Simulation summary

In on P's site near the interface of pseudomorphic In0.5Ga0.5As on InP(001) (5.2 Å into the InP from interface 1, at a site bonded to 4 In) was studied in HISS (remark: one site in one model; shallow levels aren't counted), where its q(EF = E_VBM), In0.5Ga0.5As equals 1 e and its favored charge state under n-type-limit conditions, EF = EC of In0.5Ga0.5As equals -1 e.

Within HISS, Ga replacing As near the interface between an Al2O3 overlayer and cation-terminated In0.5Ga0.5As(001) (5.0 Å deep in In0.5Ga0.5As, measured from interface 1 (upper cation-terminated (001) face of In0.5Ga0.5As against Al2O3), 2 Ga + 2 In neighbours) (remark: one site in one model; shallow levels aren't counted) is found to have a q(EF = E_VBM), In0.5Ga0.5As of 0.00 e and a favored charge state under n-type-limit conditions, EF = EC of In0.5Ga0.5As of -1 e.